DFT results

1. Ca₅MgGe₂O₂ (space group No. 44): MACE-MPA-0 (machine-learned potential) (remark: doubtful: the cell and its end members may not have kept one structure) excess enthalpy over a mechanical mixture of Imma Ca₃GeO and Imma Mg₃GeO 6.360 meV atom⁻¹